formula & space group & system & theory & remark & result \\
\hline
ordered Hf$_{0.5}$Zr$_{0.5}$O$_2$ & Cmmm, no. 65 & P substituting for O, Wyckoff 4g, CN = 1 (Hf) + 2 (Zr), ⟨d⟩ = 2.10 Å & DD-RSH-CAM & - & nearest-neighbour P–O distance, charge state +5 1.55 Å; P off-site displacement, q = +5 1.78 Å; nearest-neighbour P–O distance, charge state +3 1.63 Å; P off-site displacement, q = +3 1.68 Å; nearest-neighbour P–Hf distance, charge state -1 2.43 Å; P off-site displacement, q = -1 0.77 Å \\
polar orthorhombic ZrO$_2$ & - & P at an interstitial site & DD-RSH-CAM & this charge state isn't settled & nearest-neighbour P–O distance, charge state +5 1.67 Å; nearest-neighbour P–O distance, charge state +3 1.56 Å; nearest-neighbour P–O distance, charge state +1 1.63 Å \\